First-principles data

- MoVTa4C4 (space group P-1), W at the Ta position (W_Ta) (site 2 of 2), 1 out of 12: DFT-HSE06 (remark: doubtful: the cell isn't fully relaxed) near-Fermi-level density of states (DOS, window half-width ≈ 0.4 eV) 0.394 states/eV per atom
- Al2InY (space group P4/mmm): DFT (LDA) near-Fermi-level density of states (DOS, window half-width ≈ 0.4 eV) 0.377 states/eV per atom
- HfTi2O, (100) film, about 9 Å thick (on the ordered crystal's own axes), with Mo for the outermost Ti: mBEEF vacuum work function 4.0 eV
- V6GeSb (space group Pm-3), Si at the Ge position (Si_Ge), 1 out of 4: DFT (LDA) near-Fermi-level density of states (DOS, window half-width ≈ 0.4 eV) 1.183 states/eV per atom
- BiHgAs(11-20) slab (space group R3m), 8.0-Å-thick slab: DFT-PBEsol ⟨dNN⟩ 2.774 Å, z_max − z_min of the slab's atomic positions 7.128 Å, shortest interatomic distance d_min 2.581 Å
- SnAgSc (space group P63mc), Sb at the Sn position (Sb_Sn), 1 out of 12: WC (remark: doubtful: it includes the strain energy of another functional's geometry) substitution energy 0.0 eV
- Bi3GaAg3S8 (space group R-3m), neutral Ga antisite on the S site (Ga_S) (5-fold site), 30-atom cell, μi = μi(pure element): DFT-PBEsol defect formation energy 0.9 eV
- RhIr2Te6 (space group C2/m), Bi substituting for Te (next to 3 Ir), 8.33% Bi: DFT-HSE06 near-Fermi-level density of states (DOS, window half-width ≈ 0.4 eV) 0.230 states/eV per atom
- ThOHCl (space group R-3m), isolated sheet, 1 layer thick: HISS me* 3.41 m_0
- Mo2Cu2O7 (space group P-1): DFT-r2SCAN cell parameter a 5.977 Å, b 7.110 Å, c 7.365 Å, density ρ 5.324 g/cm³, ⟨dNN⟩ 1.811 Å, average distance d_avg from Mo to the 4 nearest atoms 1.842 Å
- Pd2SrAs4 (space group I4/mmm): DFT-HSE06 formation energy per atom -0.6 eV atom⁻¹
- Ru3PtGa4 (space group R-3m): SevenNet-l3i5 (machine-learned potential) mean atomic volume 14 A^3/atom